Computed values

Compound	Symmetry	Functional	Electric field gradient (EFG) V$_{zz}$ at selenium nuclei [×10²¹ V/m²]	Asymmetry parameter η of the Se EFG tensor
PdNi$_3$Tl$_2$Se$_6$	P$\bar{3}$m1, #164	r2SCAN	-9.44	0.29